Computed values

| Compound | Symmetry | Case | Theory | Remark | Result |
|---|---|---|---|---|---|
| Na3VBr6 | C2 | - | HSE06 | - | largest spin moment on one atom 1.939 μB |
| Mg₃TiRh₄(112̄0) | R3̄m, No. 166 | 8.7 Å film | PET-MAD-S 1.6 (machine-learned potential) | - | surface energy 1.98 J/m2 |
| MgCuO2 | Cmme | Ag substituting for Cu, 1 in 8 | PET-MAD-S 1.6 (machine-learned potential) | - | substitution energy 1.49 eV |
| La₂Rh₃ZnGe₄ | P4̄m2, No. 115 | neutral zinc antisite on the rhodium site (4-fold site), 30-atom cell | r²SCAN+D3(BJ)-ATM | - | density of states within about 0.4 eV of the Fermi level 0.499 states/eV per atom |
| Ge₆Si₅C₃ | Cm, No. 8 | neutral carbon antisite on the germanium site (site 3 of 6), 28-atom cell, from the pure elements | LDA | doubtful: it includes the strain energy of another functional's geometry | formation energy 1.63 eV |
| SrTa₂O₆(010) | C2/m, No. 12 | 5.8 Å film | r²SCAN+rVV10 | - | electron affinity 2.24 eV |
| V₇Cr | I4/mmm, No. 139 | - | r²SCAN+rVV10 | - | density of states within about 0.2 eV of the Fermi level 1.531 states/eV per atom |
| Fe₄Zn₃ | - | (001)-oriented film, about 10 Å thick ({100} on the underlying cubic axes), with In for the outermost Zn | HSE06 | - | theoretical band gap 0.00 eV |
| ordered Cd₀.₂Zn₀.₈S | Imm2, No. 44 | - | PET-MAD-S 1.6 (machine-learned potential) | - | formation energy -0.98 eV/atom |
| Sc₂HfB₆ | P6/mmm, No. 191 | neutral scandium vacancy, 27-atom cell | PBEsol | - | density of states within about 0.4 eV of the Fermi level 0.237 states/eV per atom |
| ordered In₀.₅Al₀.₅P₀.₇₅As₀.₂₅(112̄0) | P3m1, No. 156 | 4.0 Å film | HSE06 | - | electron affinity 3.41 eV |
| PdSnS₄ | C2/m, No. 12 | neutral interstitial sulfur, 36-atom cell, from the pure elements | SevenNet-l3i5+D3(BJ) (machine-learned potential) | - | formation energy 0.51 eV |
| Zn4O3S | I-42m | (100) surface, 9.6 Å film | HSE12s | - | theoretical smallest direct gap 1.180 eV |
| Ca₂Ag | I4/mmm, No. 139 | - | OFR2 | - | density of states within about 0.2 eV of the Fermi level 0.893 states/eV per atom; mean Fermi velocity 4.384 10⁵ m/s |
| Hf₂ZrTaS₈ | Cm, No. 8 | nitrogen-for-sulfur substitution (site 6 of 8), 1 in 16 | OFR2 | - | density of states within about 0.4 eV of the Fermi level 0.209 states/eV per atom |
| In8N4P2SbAs | Cm | - | PBEsol | - | density of states within about 0.4 eV of the Fermi level 0.137 states/eV per atom; energy of mixing from In4N2PAs and In4N2PSb in the R3m structure 3.077 meV/atom |